monoclinic TaAsP (P2/c) (-0.8% axial strain in the [010] direction) was studied in DFT-PBEsol (remark: doubtful: the k-mesh, or the interpolation on it, may be too coarse), where its strain-induced change in total energy equals 0.505 meV per atom and its σ (uniaxial, tension positive) equals -1.443 GPa. tetragonal CSe2 (carbon diselenide) (P4_2/mnm) ([110]–[001] shear strain: +2.25%) was studied in r2SCAN+D3(BJ), where its strain-induced change in total energy equals 0.182 meV per atom and its τ_shear equals 0.079 GPa. monoclinic PdCo2Pt5Ni2 (P2/m) (-2% axial strain in the [100] direction) was studied in EAM (force field), where its strain-induced change in total energy equals 2.882 meV per atom and its σ (uniaxial, tension positive) equals -3.415 GPa. Within PET-MAD-S 1.6 (machine-learned potential), orthorhombic RbAu2PSe4 (I222) ((001) in-plane biaxial strain of +1.5%) is found to have a strain-induced change in total energy of 2.006 meV per atom and a mean in-plane stress (negative in compression) of 0.725 GPa. Within EAM (force field), tetragonal CoPt2Ni5 (I4/mmm) (-0.75% axial strain in the [001] direction) is found to have a strain-induced change in total energy of 0.133 meV per atom and a σ (uniaxial, tension positive) of -0.477 GPa. monoclinic La3AsS3 (P2_1/m) (+1.6% axial strain in the [001] direction) was studied in DFT-PBEsol, where its strain-induced change in total energy equals 1.602 meV per atom and its σ (uniaxial, tension positive) equals 1.148 GPa. Within SevenNet-l3i5 (machine-learned potential), Pb2SnTiO6 (Fm-3m) (+2.25% biaxial strain in the (001) plane) is found to have a strain-induced change in total energy of 10.87 meV per atom and a mean in-plane stress (negative in compression) of 5.626 GPa. Within DFT-PBEsol, rhombohedral Ag3InSnBi (R3) ([0001]–[1-100] shear strain: +1.5%) (remark: doubtful: the cells may differ in a second way, such as a distortion that only some of them made, so their differences needn't come from the stated change) is found to have a strain-induced change in total energy of -0.043 meV per atom and a τ_shear of 0.019 GPa.